crystal & space group & method & net spin moment [μB per atom] \\
\hline
Ba₃Ni₂O₁₂P₂Sr & P4̄m2 & HSE06 hybrid DFT & 0.3 \\